First-principles data

Within r²SCAN, the HfCoP (100) surface in No. 62 (terminated by P over Co) is found to have a surface formation energy of 2.53 J/m^2. Within r²SCAN+rVV10, the (001) surface plane of MoO2(NO3)2 (molybdenyl nitrate) in No. 14 (terminated by O over N) is found to have a surface formation energy of 0.12 J/m^2. Within r²SCAN, the (111) surface of Sr2CaSn5 in Cmcm (ending in Ca over Sr) is found to have a surface formation energy of 0.49 J/m^2. Within r²SCAN, the Zn2GaO2N (100) surface in No. 36 (terminated by ZnO over GaN) is found to have a surface formation energy of 0.95 J/m^2. Within r²SCAN, the (10-10) surface plane of WB4 (tungsten tetraboride) in No. 194 (terminated by WB4 over WB4) is found to have a surface formation energy of 2.97 J/m^2. the Heusler TmAu2In (110) surface (terminated by TmAu2In over TmAu2In) was studied in r²SCAN, where its surface formation energy equals 1.06 J/m^2. Within r²SCAN+rVV10, the C2H6K3O8P (100) surface in No. 2 (terminated by a half-occupied layer of O over H) is found to have a surface formation energy of 0.40 J/m^2. Within r²SCAN+U, the SrVO3 (001) surface in No. 11 (terminated by O over Sr) is found to have a surface formation energy of 0.46 J/m^2.